DFT results

Crystal; System; Method; Remark; Mean Si-C bond length between added atoms and the substrate [Å]; Mean Si-Si bond length between added atoms and the substrate [Å]; Mean Ti-C bond length between added atoms and the substrate [Å]; Mean Ti-Si bond length between added atoms and the substrate [Å]
C54 TiSi2(001) under a thin melt-quenched SiC layer; layer of 45 atoms per nm², mean of 2 samples, 157 Å² surface cell, with a the shortest axis and c the longest; r2SCAN meta-GGA; "a learned potential made the layer; the bare face reconstructs in this cell"; 1.90; 2.53; 2.35; 2.73